Compound & Symmetry & Method & Result \\
\hline
SrPd4B & P6/mmm & r2SCAN & shear elastic modulus 48.6 GPa; Young's modulus of elasticity 129 GPa; Poisson's ratio (μ) 0.33; ρ$_{calc}$ 8.71 g/cc; bulk modulus 124 GPa; universal anisotropy index A^U 0.28 \\
TaNbAu & P2$_{1}$/m & r2SCAN & shortest Ta–Ta distance 2.79 Å; shortest Nb–Nb distance 2.80 Å; Ta–Au nearest-neighbor distance 2.80 Å \\
Ni$_{2}$RuInB & P4/mmm & r2SCAN & Fermi-level density of states 0.20 per eV per atom \\
Ti8ZnSb2 & C2/m & r2SCAN & ΔH$_{f}$ -0.29 eV atom⁻¹ \\
NaGeNbO$_{5}$ & P2$_{1}$/c & r2SCAN & conduction-band effective mass at 6° from the c axis 1.2 mₑ; electron mass parallel to the b-axis 1.4 mₑ; m$_{e}$* at 6° from the (100) plane normal 2.5 mₑ \\
Ca$_{3}$InSn$_{3}$ & C2/m & r2SCAN & electric field gradient V$_{zz}$ at In 2.73 ×10²¹ V/m²; electric field gradient asymmetry η at the indium nucleus 0.54; abs(C$_{Q}$) for In 50.9 MHz; highest nuclear quadrupole resonance frequency of indium 8.28 MHz \\
LiRhP & P4/nmm & r2SCAN & plasma frequency 4.04 eV; Fermi-surface rms average of v$_{F}$ 3.59 ×10⁵ m/s; electrical resistivity times electron MFP 13.2 ×10⁻¹⁶ Ω m²; ħω_p,min 1.93 eV; Drude plasma energy (maximum over directions) 4.75 eV; resistivity scaling figure of merit ρλ for the best axis 9.85 ×10⁻¹⁶ Ω m² \\
MgZrCu & P$\bar{6}$2m & r2SCAN & imaginary part of the interband dielectric function at 3 eV 8.9; imaginary part of the interband dielectric function at 5 eV 7.4 \\